DFT results

Mn₂Sb₃O₅I₃ [P1̄]; r2SCAN+U+rVV10; stiffness coefficient c45 1.9 GPa; stiffness coefficient c46 0.5 GPa; stiffness coefficient c56 -0.7 GPa